Computed values

hexagonal La2O3 [P-3m1], Al substitutional on La, charge +1, spin 1/2, about Cs symmetry, nucleus: La with 7 O at 2.35 to 2.74 Å, 2.74 Å from the atom with the most spin, mean of 2 alike / PBEsol on HSE06 geometries (remark: the isotropic part lacks core polarization) / isotropic ¹³⁹La hyperfine coupling a: -13.0 MHz / axial ¹³⁹La hyperfine coupling b (A∥ = a + 2b): -0.83 MHz